Computed values

* Al4RuLu2Ge2 [I4/mmm]: r²SCAN cell volume per atom 18.5 A^3/atom
* Ag8YLa7O16 [P-1]: r2SCANh computed energy gap including spin-orbit interaction 3.94 eV, density ρ 5.96 g/cc, E_hull (compound itself excluded from the hull) 6 meV atom⁻¹
* RaMn2As2 [I4/mmm]: r²SCAN formation enthalpy -0.95 eV per atom
* La3Fe5O12 [Ia-3d]: r2SCAN+U density ρ 5.66 g/cc, E_hull (compound itself excluded from the hull) 17 meV atom⁻¹
* NdB6 [Pm-3m], (110) surface: r²SCAN surface energy 1.84 J/m2
* V4CaBaN8 [P-31m]: HSE06 computed bandgap energy 2.29 eV
* Fe5Ir4 [I4/mmm]: r²SCAN bulk modulus K 230 GPa
* CrNi3Te4 [P-43m]: r²SCAN density ρ 6.74 g/cc, E_hull (compound itself excluded from the hull) 100 meV atom⁻¹, cohesive energy 3.48 eV per atom, Fermi-level density of states 0.66 per eV per atom
* HfTeSe4 [P2/m]: optB86b-vdW cell volume per atom 26.6 A^3/atom
* Zn2NI [Pnma]: the study of doping limits (r2SCAN+rVV10, against HSE06's band edges) n-type doping limit below the conduction band minimum -0.41 eV, Fermi-level limit for hole doping, measured upward from the top of the valence band 1.58 eV, max(n-type doping limit below CBM, p-type doping limit above VBM) 1.58 eV
* Pt10Ba2H [Cmm2]: r²SCAN density ρ 15.61 g/cc, E_hull (compound itself excluded from the hull) 17 meV atom⁻¹, cohesive energy 5.38 eV per atom, Fermi-level density of states 0.60 per eV per atom
* PdTi2N [P6_3/mmc]: r²SCAN shear modulus 75 GPa, modulus of elasticity in tension 199 GPa